First-principles data

B at the coincidence interface of Ru(0001) with N-terminated WC-type TaN(0001), most stable site, one solute atom per 1.01 nm², matched at 16:13 surface cells, rotated by 13.9°, TaN strained by 2.2% and 2.2% | r2SCAN (remark: an idealized interface, with no sites tried inside the TaN) | shortest B-N distance from the solute 1.40 Å | Bader charge of the B solute 0.90 e | Voronoi volume of the B solute 11.7 Å³
interstitial B at the coincidence interface of Si-terminated CoSi2(111) with β-Si3N4(0001), lowest-energy site, one solute atom per 0.49 nm², 4:1 surface unit cell match, twist angle 0°, Si3N4 strain -1.2% and -1.2% | r2SCAN (remark: an idealized interface, with no sites tried inside the Si3N4) | shortest B-N distance from the solute 1.40 Å | shortest B-Co distance from the solute 1.82 Å | Voronoi volume of the B solute 10.7 Å³